amorphous InGaZnO4 with 6.9×10¹⁴ OH/cm², reaction O-MoO2Cl* + H2O → O-MoO2(OH)* + HCl (co-reactant's ligand exchange; following O-H* + MoO2Cl2 → O-MoO2Cl* + HCl; the grafted Mo is bonded to one O and one OH of the surface), 1.16 nm² cell
functional: ωB97M-V//r2SCAN+rVV10
remark: r2SCAN+rVV10 missed its lab check on barriers; a higher saddle may lie on the way; no saddle was found; one patch of a glass that a learned potential made; the barrier may be largely the molecule's release from another site
activation barrier (from the adsorbed state): 1.45 eV

OH-terminated α-cristobalite SiO2(101) bearing 4.9 single Si–OH groups per square nanometer, Ge atom (bonded to 2 H, and to O of the surface) of intact adsorbed GeH2, coverage 0.61 per nm²
functional: PBEsol ΔSCF on r2SCAN+rVV10 geometries
remark: not checked against measurements; a 3p hole stands in for the 3d one; at best metastable, as a reacted form is lower
core-level Ge 3d5/2 binding-energy shift (relative to Ge bonded to 2 H in gaseous GeH2): -1.84 eV